DFT results

formula, theory, remark, E_ads (free-atom reference) after it has entered or rearranged the surface [eV]
"single W adatom on Pd(1 ML, pseudomorphic)/Mo(110)", r²SCAN+rVV10, "this method missed its lab check on metal adatoms; the added element's arrangement is assumed; one such structure, met by chance", -6.634
a single Ru adatom at an A step (with a square microfacet) of Cu(111), r²SCAN+rVV10, "this method missed its lab check on metal adatoms; one such structure, met by chance", -4.887
single Ir adatom at a B-type step on Ir(111) with Ge in every other edge site, r²SCAN+rVV10, "this method missed its lab check on metal adatoms; the program warned about an electronic state; the added element's arrangement is assumed; one such structure, met by chance", -7.813
lone aluminum adatom at an A step on Al(111) whose edge has cobalt in every second site, PBEsol, "the same calculation in r2SCAN+rVV10 missed its lab check on metal adatoms; the clean slab's structure differs between functionals; the added element's arrangement is assumed; one such structure, met by chance", -4.454
"isolated Pt adatom on H-covered Ru(0001) (1 ML H, fcc sites)", r²SCAN+rVV10, "this method missed its lab check on metal adatoms; a lower site may have been missed; one such structure, met by chance", -4.665
single Mo adatom on monolayer MoS2 under 1.5% of biaxial tension, r²SCAN+rVV10, "this method missed its lab check on metal adatoms; one such structure, met by chance", -2.401
a single Ru adatom on Rh(111) with a quarter monolayer of Cl, PBEsol, "the same calculation in r2SCAN+rVV10 missed its lab check on metal adatoms; functionals disagree on its spin; the added element's arrangement is assumed; one such structure, met by chance", -5.756
single Ti atom adsorbed on clean GaN(10-10), r²SCAN+rVV10, "this method missed its lab check on metal adatoms; one such structure, met by chance", -5.963
one Co atom adsorbed on clean p(2×2)-reconstructed Si(100) with asymmetric dimers, r²SCAN+rVV10, "this method missed its lab check on metal adatoms; probably depends on the cell's size; one such structure, met by chance", -5.294